ordered K2LiAl0.5Ga0.5P2 (I222, No. 23), at 6 GPa; DFT (PBEsol) (remark: doubtful); mean electron effective mass: 0.61 m_e
Ti4FeAl2O (P-3m1, No. 164); GAM (remark: doubtful: it relaxed to a cell whose proportions differ from the given one's by over 8%); volume: 14.3 Å³/atom
C4HN5 (P2_1/c, No. 14), +2.4% biaxial strain in the (010) plane; r2SCAN+rVV10 (remark: doubtful); hole mass (harmonic mean over directions): 6.539 m_e
Mn3Fe2IrSi6 (C2/m, No. 12); AM05 (remark: doubtful: it includes the strain energy of another functional's geometry); formation energy: -0.62 eV/atom
K2HgTiSe4 (I-42m, No. 121); r2SCAN meta-GGA; formation energy: -1.13 eV/atom
C6H4F8N2O6 (P-1, No. 2), at 2 GPa; rVV10 (remark: doubtful: the cell isn't fully relaxed); hole mass (harmonic mean over directions): 6.410 m_e
Hf4ZrTiS2Se10 (P1, No. 1), +3% biaxial strain in the (001) plane, other dimensions held; HSE06+D3(BJ); computed smallest direct gap: 1.209 eV
WTi2S2Se4 (P3m1, No. 156), -2% biaxial strain in the (0001) plane; PET-OMat-S+D3(BJ) (machine-learned potential); energy relative to the unstrained cell: 10.69 meV/atom; mean in-plane stress, positive in tension: -4.263 GPa
epsilon-Ag3Sn (Pmmn), +2% biaxial strain in the (100) plane, other dimensions held; HISS; density of states within about 0.2 eV of the Fermi level: 0.229 states/eV per atom
LiHTe (Pmc2_1, No. 26), +0.75% biaxial strain in the (100) plane; DFT (PBEsol); lattice constant a: 6.727 Å; lattice constant b: 4.478 Å; lattice constant c: 8.951 Å; density: 3.339 g/cm³; mean distance to the nearest neighbour: 2.056 Å; shortest distance from Li to its first shell of neighbours: 2.801 Å
C16H11ClO (P1, No. 1), -1% biaxial strain in the (001) plane; HSE06+D3(BJ) (remark: doubtful); mean electron effective mass: 5.58 m_e
ScRu2P2 (I4/mmm); DFT (PBEsol); density of states within about 0.2 eV of the Fermi level: 0.399 states/eV per atom